Mn5 O12 V4 in C2/c; r²SCAN+U; ΔH$_{f}$: -2.29 eV per atom